First-principles data

Within HSE06 hybrid DFT, the (100) surface of CuNb2O6 in P-1 (3.6 Å film) (remark: not the ground state) is found to have a specific surface energy of 0.57 J m⁻². Within HISS, the (001) CuPd₃Zn surface in Cmcm, orthorhombic (slab thickness = 8.1 Å) (remark: doubtful: it includes the strain energy of another functional's geometry) is found to have a specific surface energy of 1.41 J m⁻². Within PET-MAD-S 1.6 (machine-learned potential), the (11-20) CaF₂Sr surface in R-3m, rhombohedral (slab thickness = 12.3 Å) is found to have a specific surface energy of 0.50 J m⁻². Within PET-MAD-S 1.6 (machine-learned potential), the (110) surface of La8PtAu2 in C2/m (10.0 Å film) is found to have a specific surface energy of 0.76 J m⁻². the (010) Al₂In₃PSb₄ surface in Cm, monoclinic (slab thickness = 6.6 Å) was studied in r2SCAN meta-GGA, where its specific surface energy equals 0.54 J m⁻². the (100) Al₅CoCu₄ surface in C2/m, monoclinic (slab thickness = 5.0 Å) was studied in HSE06 hybrid DFT (remark: doubtful: it includes the strain energy of another functional's geometry), where its specific surface energy equals 1.61 J m⁻². Within HSE06 hybrid DFT, the (010) Cu₂NiSn₄ surface in C2/m, monoclinic (slab thickness = 8.2 Å) (remark: doubtful: it includes the strain energy of another functional's geometry) is found to have a specific surface energy of 0.86 J m⁻². the (001) C₂TcU surface in Pnma, orthorhombic (slab thickness = 5.5 Å) was studied in r2SCAN meta-GGA, where its specific surface energy equals 2.74 J m⁻². Within HSE06 hybrid DFT, the (100) IrLaRhSb₂ surface in P4/nmm, tetragonal (slab thickness = 6.8 Å) (remark: doubtful: it includes the strain energy of another functional's geometry) is found to have a specific surface energy of 1.07 J m⁻². Within r2SCAN meta-GGA, the (110) surface of Zr4FeGa in P4/mcc (13.7 Å film) is found to have a specific surface energy of 1.56 J m⁻². Within DFT (PBEsol), the (110) NbTaTi₃ surface in C2/m, monoclinic (slab thickness = 6.4 Å) is found to have a specific surface energy of 2.29 J m⁻². Within SG4, the (101) Ir₄Nb₅Rh surface in P4/mmm, tetragonal (slab thickness = 11.2 Å) (remark: doubtful: it includes the strain energy of another functional's geometry) is found to have a specific surface energy of 3.09 J m⁻². Within WC, the (101) surface of FeCu2Al4 in I4/mmm (3.8 Å film) (remark: doubtful: it includes the strain energy of another functional's geometry) is found to have a specific surface energy of 1.82 J m⁻². Within r²SCAN+rVV10, the (100) CoNiSi₂ surface in P2₁, monoclinic (slab thickness = 13.2 Å) (remark: doubtful: it includes the strain energy of another functional's geometry) is found to have a specific surface energy of 2.26 J m⁻². Within vdW-DF-C09, the (110) surface of La2AuP2O in C2/m (8.0 Å film) (remark: doubtful: it includes the strain energy of another functional's geometry) is found to have a specific surface energy of 1.41 J m⁻². Within HISS, the (110) surface of MgZrPdZn in F-43m (13.7 Å film) (remark: doubtful: it includes the strain energy of another functional's geometry) is found to have a specific surface energy of 1.53 J m⁻². the (0001) F₃Y surface in P-3c1, trigonal (slab thickness = 10.4 Å) was studied in SCAN+rVV10 (remark: doubtful: it includes the strain energy of another functional's geometry), where its specific surface energy equals 0.80 J m⁻². Within vdW-DF2, the (110) Mn₂SbTi surface in Fm-3m, cubic (slab thickness = 8.5 Å) (remark: doubtful: it includes the strain energy of another functional's geometry) is found to have a specific surface energy of 0.92 J m⁻². the (100) NbTa₇ surface in I4/mmm, tetragonal (slab thickness = 7.0 Å) was studied in r2SCAN meta-GGA, where its specific surface energy equals 2.53 J m⁻². The (100) surface of La4CoBi2 in I4/mmm (5.0 Å film) was studied in HSE06 hybrid DFT (remark: doubtful: it includes the strain energy of another functional's geometry), where its specific surface energy equals 0.67 J m⁻². Within MACE-MPA-0 (machine-learned potential), the (001) Co₄Fe₃ surface in I4/mmm, tetragonal (slab thickness = 9.8 Å) is found to have a specific surface energy of 2.51 J m⁻². The (100) surface of Ta4WC5 in C2/m (13.5 Å film) was studied in HSE06 hybrid DFT (remark: doubtful: it includes the strain energy of another functional's geometry), where its specific surface energy equals 3.39 J m⁻². Within DFT (PBEsol), the (101) Al₄MgPd₅ surface in P4/mmm, tetragonal (slab thickness = 8.9 Å) is found to have a specific surface energy of 1.92 J m⁻². Within DFT (PBEsol), the (100) surface of Rh2CoSe6 in C2/m (9.1 Å film) is found to have a specific surface energy of 0.77 J m⁻².